tetragonal Tl4CdI6 (P4/mnc, no. 128); r2SCAN+rVV10 shifted to the HSE06 gap; n_∞: 2.50; electronic part of the relative permittivity (ε_el): 6.24; index of refraction at 589 nm: 2.70; Δn(λ → ∞): 0.021; 589 nm birefringence: 0.027; absorption threshold for vertical transitions at α = 1 μm⁻¹: 3.15 eV
triclinic TmMoO4Br (P-1, no. 2); r2SCAN shifted to the HSE06 gap; n_∞: 2.03; electronic part of the relative permittivity (ε_el): 4.12; index of refraction at 589 nm: 2.09; Δn(λ → ∞): 0.114; 589 nm birefringence: 0.126; Abbe value: 23
orthorhombic Ba2MnS3 (Cmcm, no. 63); r2SCAN+rVV10 shifted to the HSE06 gap; n_∞: 2.17; electronic part of the relative permittivity (ε_el): 4.70; index of refraction at 589 nm: 2.28; Δn(λ → ∞): 0.079; 589 nm birefringence: 0.106; absorption threshold for vertical transitions at α = 1 μm⁻¹: 3.17 eV
orthorhombic Cs2Li2HfTe4 (C222, no. 21); r2SCAN+rVV10 shifted to the HSE06 gap; n_∞: 2.23; electronic part of the relative permittivity (ε_el): 4.96; index of refraction at 589 nm: 2.40; Δn(λ → ∞): 0.009; 589 nm birefringence: 0.023; absorption threshold for vertical transitions at α = 1 μm⁻¹: 3.09 eV
beta-AgI (P63mc, no. 186); r2SCAN+rVV10 shifted to the HSE06 gap; n_∞: 2.14; electronic part of the relative permittivity (ε_el): 4.59; index of refraction at 589 nm: 2.26; Δn(λ → ∞): 0.010; 589 nm birefringence: 0.010; absorption threshold for vertical transitions at α = 1 μm⁻¹: 2.56 eV; vs experimental value: refractive index 2.22 (printed as n_e), electronic permittivity 4.2 (β (wurtzite)), size of the birefringence 0.01 (iodyrite, single crystal, at 589 nm)
Rb2Ni(SO4)2·6H2O Tutton salt; r2SCAN+U shifted to the HSE06 gap; n_∞: 1.51; electronic part of the relative permittivity (ε_el): 2.28; index of refraction at 589 nm: 1.52; Δn(λ → ∞): 0.011; 589 nm birefringence: 0.011; Abbe value: 84; vs experimental value: refractive index 1.4895 (Tutton's salt, at 589 nm, least principal value), size of the birefringence 0.0157 (monoclinic Tutton's salt, single crystal, at 589 nm)
rhombohedral K4SrCl6 (R-3c, no. 167); r2SCAN+rVV10 shifted to the HSE06 gap; n_∞: 1.58; electronic part of the relative permittivity (ε_el): 2.51; index of refraction at 589 nm: 1.60; Δn(λ → ∞): 0.005; 589 nm birefringence: 0.006; Abbe value: 49
hexagonal La9Sb16Br3 (P63/m, no. 176); r2SCAN+rVV10 shifted to the HSE06 gap; n_∞: 6.02; electronic part of the relative permittivity (ε_el): 36.2; index of refraction at 589 nm: 2.66; Δn(λ → ∞): 2.519; 589 nm birefringence: 0.019; absorption threshold for vertical transitions at α = 1 μm⁻¹: 0.43 eV
rhombohedral CmIrH6 (R-3m, no. 166); r2SCAN shifted to the HSE06 gap; n_∞: 2.58; electronic part of the relative permittivity (ε_el): 6.66; index of refraction at 589 nm: 2.72; Δn(λ → ∞): 0.046; 589 nm birefringence: 0.059; Abbe value: 14
orthorhombic Cs4AuI3 (Cmmm, no. 65); r2SCAN+rVV10 shifted to the HSE06 gap; n_∞: 1.79; electronic part of the relative permittivity (ε_el): 3.22; index of refraction at 589 nm: 1.86; Δn(λ → ∞): 0.001; 589 nm birefringence: 0.002; Abbe value: 16
trigonal Cs2TcF6 (P-3m1, no. 164); r2SCAN shifted to the HSE06 gap; n_∞: 1.57; electronic part of the relative permittivity (ε_el): 2.46; index of refraction at 589 nm: 1.58; Δn(λ → ∞): 0.019; 589 nm birefringence: 0.020; Abbe value: 64
LaI3 (Cmcm); r2SCAN+rVV10 shifted to the HSE06 gap; n_∞: 2.28; electronic part of the relative permittivity (ε_el): 5.19; index of refraction at 589 nm: 2.41; Δn(λ → ∞): 0.106; 589 nm birefringence: 0.131; Abbe value: 13
monoclinic Li3Y2BiSe6 (C2/m, no. 12); r2SCAN shifted to the HSE06 gap+SOC; n_∞: 2.75; electronic part of the relative permittivity (ε_el): 7.56; index of refraction at 589 nm: 3.11; Δn(λ → ∞): 0.118; 589 nm birefringence: 0.177; absorption threshold for vertical transitions at α = 1 μm⁻¹: 2.60 eV
triclinic V4O7F5 (P1, no. 1); r2SCAN+U shifted to the HSE06 gap; n_∞: 2.13; electronic part of the relative permittivity (ε_el): 4.52; index of refraction at 589 nm: 2.30; Δn(λ → ∞): 0.304; 589 nm birefringence: 0.488; absorption threshold for vertical transitions at α = 1 μm⁻¹: 2.71 eV
FeBeSi (I4mm); r2SCAN shifted to the HSE06 gap; n_∞: 3.90; electronic part of the relative permittivity (ε_el): 15.2; index of refraction at 589 nm: 4.61; Δn(λ → ∞): 0.008; 589 nm birefringence: 0.108; absorption threshold for vertical transitions at α = 1 μm⁻¹: 2.10 eV
CeMgInBr6 (P-31c); r2SCAN+U shifted to the HSE06 gap; n_∞: 1.81; electronic part of the relative permittivity (ε_el): 3.26; index of refraction at 589 nm: 1.85; Δn(λ → ∞): 0.014; 589 nm birefringence: 0.014; Abbe value: 29
orthorhombic Li2CaNb2O7 (Imm2, no. 44); r2SCAN shifted to the HSE06 gap; n_∞: 2.06; electronic part of the relative permittivity (ε_el): 4.25; index of refraction at 589 nm: 2.12; Δn(λ → ∞): 0.065; 589 nm birefringence: 0.070; Abbe value: 27
monoclinic TlCaVO4 (P21/m, no. 11); r2SCAN+rVV10 shifted to the HSE06 gap; n_∞: 1.98; electronic part of the relative permittivity (ε_el): 3.93; index of refraction at 589 nm: 2.03; Δn(λ → ∞): 0.061; 589 nm birefringence: 0.066; Abbe value: 27
monoclinic RuAsSe (P21/c, no. 14); r2SCAN shifted to the HSE06 gap; n_∞: 4.10; electronic part of the relative permittivity (ε_el): 16.8; index of refraction at 589 nm: 4.70; Δn(λ → ∞): 0.128; 589 nm birefringence: 0.703; absorption threshold for vertical transitions at α = 1 μm⁻¹: 1.65 eV
orthorhombic Bi2S2ICl (Pmm2, no. 25); r2SCAN+rVV10 shifted to the HSE06 gap; n_∞: 2.99; electronic part of the relative permittivity (ε_el): 8.93; index of refraction at 589 nm: 3.91; Δn(λ → ∞): 0.632; 589 nm birefringence: 2.076; absorption threshold for vertical transitions at α = 1 μm⁻¹: 2.11 eV
tetragonal Rb3SF (P4/mbm, no. 127); r2SCAN+rVV10 shifted to the HSE06 gap; n_∞: 1.77; electronic part of the relative permittivity (ε_el): 3.14; index of refraction at 589 nm: 1.84; Δn(λ → ∞): 0.020; 589 nm birefringence: 0.024; Abbe value: 15
CsKCuBr4 (P21/m); r2SCAN+rVV10 shifted to the HSE06 gap; n_∞: 1.90; electronic part of the relative permittivity (ε_el): 3.60; index of refraction at 589 nm: 1.86; Δn(λ → ∞): 0.277; 589 nm birefringence: 0.653; absorption threshold for vertical transitions at α = 1 μm⁻¹: 1.63 eV
RbNp(PO4)2 (P-3); r2SCAN shifted to the HSE06 gap; n_∞: 1.74; electronic part of the relative permittivity (ε_el): 3.04; index of refraction at 589 nm: 1.79; Δn(λ → ∞): 0.032; 589 nm birefringence: 0.032; Abbe value: 18
trigonal Y2Sc4Te9 (P-3c1, no. 165); r2SCAN+rVV10 shifted to the HSE06 gap; n_∞: 3.12; electronic part of the relative permittivity (ε_el): 9.73; index of refraction at 589 nm: 4.21; Δn(λ → ∞): 0.086; 589 nm birefringence: 0.210; absorption threshold for vertical transitions at α = 1 μm⁻¹: 1.47 eV